Simulation summary

TlAuI2 (C2/m, no. 12), -0.5% uniaxial strain along [001] by SCAN+rVV10 → cell volume per atom 40.3 Å3/atom
Al2Zr2Zn (I4/mmm, no. 139) by DFT-r2SCAN → cell volume per atom 18.1 Å3/atom